Q: What does PBEsol give for the MgHgZnTe$_3$ (11$\bar{2}$0) surface (P3m1, no. 156) (9.0 Å slab)?
A: The surface energy is 0.3 J/m2.

Q: What does PBEsol give for Bi substituting for S in Li4SSe (R-3m) (1 in 4) (remark: doubtful)?
A: The net spin moment of the cell is 0.926 μB and the largest spin moment on one atom is 0.210 μB.

Q: What does PBEsol give for a neutral Si-on-Ge antisite in ordered Ge$_{0.5}$Si$_{0.5}$O$_2$ (C222$_1$, no. 20) (24-atom supercell, referenced to the pure elements)?
A: The formation energy is -3.5 eV.

Q: What does PBEsol give for Ba2Sr2HfZr3O12 (P4mm) (remark: doubtful)?
A: The computed band gap is 3.3 eV.